Calculated properties

According to PBEsol, a slab cut parallel to the (100) plane of MgSnN2 (magnesium tin nitride) (thickness ≈ 9 Å, indexed as {10-10} in the underlying hexagonal cell, Si substituted for the outermost Sn) has an electron affinity of 3.99 eV.
According to HSE06, a Vac_{Rh}⁰ center (next to 4 Ga and 4 Sc) in ScRh4Ga3 in Pmmm (calculated in a cell of 32 atoms) has a near-Fermi-level density of states (DOS, window half-width ≈ 0.4 eV) of 0.270 states/eV per atom.
According to PBEsol, a Co_{Pt} center (site 2 of 3) in ZrTi4Pt3Si8 in Pm (substituted fraction x = 1/6) has a ΔE_sub of 0.12 eV.
At the HSE06 level, the (110) surface of BNbO4 in F-43m (13.4 Å film) shows a mean NN distance of 1.514 Å, an extent of the slab's atomic coordinates along the surface normal of 11.04 Å and a shortest nearest-neighbor distance of 1.336 Å.
At the HLE17 level, the (1 0 0) surface plane of SrRh2Ga2 in P4/nmm (6.5 Å thick layer) shows a calculated E_gap of 0.00 eV.
According to LDA, LaPd2GeSb in P4/nmm has a near-Fermi-level density of states (DOS, window half-width ≈ 0.2 eV) of 0.422 states/eV per atom.
At the r²SCAN level, Sn substituting for Sb in SrBeSbH in P3m1 (1 in 9) shows a unit-cell edge length a of 4.258 Å, a lattice parameter c of 4.889 Å, an average nearest-neighbor distance at the 3-coordinate dopant site of 2.522 Å and a ΔV_atom/V_atom of 0.108 %.
At the r²SCAN level, the (1 0 1) surface plane of NaPoSe2 in I4_1/amd (16.0 Å thick layer) (remark: doubtful) shows a near-Fermi-level density of states (DOS, window half-width ≈ 0.2 eV) of 0.297 states/eV per atom.
At the r²SCAN level, a C_{Sn} center in Si5Ge4Sn in Cm (substituted fraction x = 1/5) shows a unit-cell edge length a of 13.07 Å, a b-axis lattice constant of 3.942 Å, a lattice parameter c of 9.659 Å, an average nearest-neighbor distance at the 4-coordinate dopant site of 2.092 Å and a ΔV_atom/V_atom of -3.134 %.
According to HSE06, Sr2Zn4AlSn3 in P-4m2 has a V/N of 23.6 Å³/atom.
At the PBEsol level, MnCo2 in Cmcm shows a V/N of 9.9 Å³/atom.
According to WC, Zr2RhAu6 in C2/m has a near-Fermi-level density of states (DOS, window half-width ≈ 0.2 eV) of 0.412 states/eV per atom.
According to LDA, Ba3Mg3Au6Zn2Cd in C2 has a near-Fermi-level density of states (DOS, window half-width ≈ 0.4 eV) of 0.457 states/eV per atom.
At the HSE06 level, a neutral Ca vacancy (16-fold site) in Ca3Pt7Al2 in C2/m (36-atom cell) (remark: doubtful: a label or description may not fit the structure that was computed) shows a near-Fermi-level density of states (DOS, window half-width ≈ 0.4 eV) of 0.331 states/eV per atom.
At the mBEEF level, the (100) surface of BeZn4S5 in I-4m2 (5.6 Å film) (remark: doubtful: it includes the strain energy of another functional's geometry) shows a surface formation energy of 0.51 J/m^2.
According to HSE06, the (1 1 0) surface plane of MgCd4O5 in I4/mmm (6.9 Å thick layer) has an ionization potential of 5.26 eV.
At the vdW-DF3-opt2 level, a Vac_{Cr}⁰ center (site 1 of 4) in HfTa2Cr8Al in P3m1 (calculated in a cell of 36 atoms) shows a near-Fermi-level density of states (DOS, window half-width ≈ 0.4 eV) of 0.890 states/eV per atom.
According to PBEsol, CsRbLiSb in P2_1/m has an average electron effective mass of 0.17 m_e.
According to r²SCAN, P substituting for S in AgSO4 in P-1 (1 in 6) has a near-Fermi-level density of states (DOS, window half-width ≈ 0.4 eV) of 0.296 states/eV per atom.
At the BEEF-vdW level, a Vac_{Sr}⁰ center (12-fold site) in Sr4Zn in Pm-3m (35-atom cell, Sr-rich growth conditions) (remark: doubtful: it includes the strain energy of another functional's geometry) shows a formation enthalpy of 0.79 eV.
According to TM, the (1 0 0) surface plane of RbMgSb in P4/nmm (12.1 Å thick layer) has an electron affinity of 2.55 eV.
At the r²SCAN level, AuCu2Sn3 in P-3m1 shows a near-Fermi-level density of states (DOS, window half-width ≈ 0.4 eV) of 0.307 states/eV per atom.
According to HSEsol, a (11-20) film of Ti2GaN (about 9 Å thick (on the ordered crystal's own axes), with Zr for the outermost Ti) has a maximum local spin moment of 0.108 μB.
According to LDA, the (110) surface of Co2Pt2NiAl in P4mm (7.6 Å film) has an E_vac − E_F of 5.05 eV.